When CsRhS2 [R-3m] is calculated with DSH, the calculated smallest direct gap is 2.538 eV.